DFT-r2SCAN predicts that Na2O10Te2U [No. 12] has a highest longitudinal-optic (LO) polar mode frequency of 896 cm⁻¹.
r²SCAN and HSE06 predicts that KGdPdO3 [C2/m] has a highest longitudinal-optic (LO) polar mode frequency of 776 cm⁻¹.